First-principles data

Task: estimate the PBE0-D3(BJ)//ωB97X-D3(BJ) result for the gas-phase dissociation C2F5CH2OH → CF3CF2CHOH + H (parent molecule: 2,2,3,3,3-pentafluoro-1-propanol) (remark: not checked against measurements).
Answer: dissociation energy at 0 K 3.83 eV

Task: estimate the r²SCAN result for a Ga atom (neighbours O at 1.84, 1.86, 1.87 and 1.89 Å; nearest metal Zn at 3.05 Å) in low-density amorphous InGaZnO4 (5.53 g/cm³) (defect-free, quenched sample 6) (remark: not checked against measurements; a learned potential made the glass).
Answer: initial-state contribution to the Ga 1s binding energy shift from the average over Ga atoms in the defect-free film 0.21 eV

Q: What does optB88-vdW//PBE0-D3(BJ) give for the gas-phase reaction CH3N(CH3)CH2CHCH2 → HN(CH3)2 + CH2CCH2 (remark: not checked against measurements)?
A: The molar reaction enthalpy at 298 K is 106.4 kJ mol⁻¹.

Task: estimate the harmonic transition-state theory on RPBE//rev-vdW-DF2 result for CH3O* → HCHO* + H* on Mo(111).
Answer: log10 of the rate constant of the forward reaction in s⁻¹ at 200 °C 5.3, log10 of the rate constant of the forward reaction in s⁻¹ at 300 °C 6.5, log10 of the rate constant of the forward reaction in s⁻¹ at 400 °C 7.3 and common logarithm of the rate constant of the back reaction in s⁻¹ per site, at 300 °C and unit coverages 5.6

Task: estimate the GGA-PBEsol result for Al (space group Fm-3m) (under a constant hydrostatic pressure of 4 GPa, in tension along [100], other stresses relaxed, stress and strain counted from the hydrostatic state) (remark: past the first instability in r2SCAN).
Answer: tensile stress (true) at 20% extension 13.5 GPa, tensile stress (true) at 22.5% extension 14.6 GPa, tensile stress (true) at 25% extension 15.5 GPa, tensile stress (true) at 27.5% extension 16.2 GPa, tensile stress (true) at 30% extension 16.7 GPa and tensile stress (true) at 32.5% extension 17.0 GPa

Task: estimate the PBE0-D3(BJ)//ωB97X-D3(BJ) result for the Cl⁻ + RhOCl⁺ ion-pair channel of gas-phase RhOCl2 under electron impact (remark: not checked against measurements; a ground state's spin is unsure).
Answer: thermochemical reaction threshold ΔE(0 K) 9.28 eV

Task: estimate the LAK + Landauer transport result for the C54 TiSi2(001)/TiSi2(001) interface with 6.8 C atoms/nm² (listed from the bottom up, close-packed rows parallel, with a the shortest axis and c the longest) (remark: the same calculation in r2SCAN missed its lab check on sharp joins of pure metals; an idealized interface; a lower structure may exist).
Answer: resistance-area product 2.88 fΩ m², average probability of electron reflection 61.0 % and Landauer conductance per unit cross-sectional area 0.2119 ×10¹⁵ S/m²

Q: What does RPBE//rev-vdW-DF2 give for the reaction NiCp(NO)(g) + 4 SiH3Cl(g) → NiSi2(s) + 1/3 CpH(g) + 2 SiCl2(g) + 2/3 C2H2(g) + HCN(g) + CO(g) + 19/3 H2(g) (remark: this method missed its lab check, putting depositions too far uphill)?
A: The electronic energy of reaction is 3.12 eV, the Gibbs free energy of reaction at 200 °C and 1 bar partial pressure of each gas is -1.36 eV, the Gibbs free energy of reaction at 300 °C and 1 bar partial pressure of each gas is -2.18 eV and the Gibbs free energy of reaction at 400 °C and 1 bar partial pressure of each gas is -3.01 eV.

Task: estimate the CCSD(T)//ωB97X-D3(BJ) result for the gas-phase dissociation Al(iPr) → Al + iPr (remark: not checked against measurements).
Answer: dissociation energy at 0 K 2.59 eV

Q: What does PBEsol ΔSCF on HSE06 geometries give for a C atom (bonded to 4 Si at 1.89 to 1.94 Å; 1.9 Å from the defect's centre; 1.3 Å into the 4H-SiC from the interface at the Si face (0001) of 4H-SiC) at a Si dangling bond (backed by three C) (charge 0; spin moment 1 μB; 0.8 Å into the 4H-SiC from the interface at the Si face (0001) of 4H-SiC) in a stack of SiO2 on the polar faces of 4H-SiC (model 2) (remark: atoms' shifts narrowly missed their lab check; one small model of the interface; the mean of any spin-split line)?
A: The ΔEB(C 1s) relative to the same atom in the defect-free system is 0.07 eV.

Task: estimate the ωB97M-V//ωB97X-D3(BJ) result for loss of OH from gas-phase Mn(OH)(CO)3⁺ to form Mn(CO)3⁺ (remark: not checked against measurements; far from the other functionals).
Answer: fragmentation energy at 0 K 3.66 eV

Task: estimate the CCSD(T)//ωB97X-D3(BJ) result for the gas-phase ion-pair formation e⁻ + SnMe2Br → SnMe2⁺ + Br⁻ + e⁻ (remark: not checked against measurements).
Answer: thermochemical reaction threshold ΔE(0 K) 6.89 eV

Q: What does LDA give for Ga-doped wurtzite Al0.67Sc0.33N with Ga on 16.7% of cation sites ((0001) film at -1% biaxial strain, one quasi-random Al24Sc16Ga8N48 cell) (remark: not checked against measurements)?
A: The a-axis lattice constant is 3.217 Å and the lattice constant c is 5.050 Å.

Task: estimate the PBE0-D3(BJ)/SMD//B3LYP-D4 result for the aqueous reaction Si(NH2)4 + H2SO4 → NH3 + Si(NH2)3(OS(O)2(OH)) (undissociated molecules at 1 mol/L in pure water, no explicit solvent) (remark: checked against only a few measurements).
Answer: ΔrG(25 °C) -130.3 kJ mol⁻¹

Q: What does HSE06 on r²SCAN+rVV10 geometries give for zinc blende ZnO doped with 33.3% Be on the cation sites (stress-free, one quasi-random Zn32Be16O48 cell) (remark: not checked against measurements)?
A: The VBO vs. wurtzite phase, anion-site alignment is 0.00 eV and the CBM offset from the wurtzite phase with alignment at the anions is -0.12 eV.

Q: What does r²SCAN + spin-orbit coupling + Boltzmann transport with a constant relaxation time give for LaCuAl3 (space group I4mm, tetragonal) (r2SCAN structure) (remark: the same calculation in r2SCAN missed its lab check on Hall coefficients for a constant mean free path)?
A: The ordinary Hall effect (OHE) coefficient in a weak a-axis magnetic field at 295 K (negative for electrons) is 1.58 ×10⁻¹⁰ m³/C, the RH (ordinary, B → 0, B ∥ c, T = 295 K, negative if electron-like) is 0.650 ×10⁻¹⁰ m³/C and the direction-averaged ordinary low-field Hall coefficient RH at 295 K (negative for electrons) is 1.27 ×10⁻¹⁰ m³/C.